compound & space group & case & theory & E$_{vac}$ − E$_{CBM}$ [eV] \\
\hline
(110)-oriented orthorhombic GeSiO$_4$ surface & C222$_1$ & 10.2-Å-thick slab & DFT-PBE & 4.4 \\
(010)-oriented monoclinic ScInN$_2$ surface & C2/m & 6.5-Å-thick slab & DFT (r2SCAN) & 3.9 \\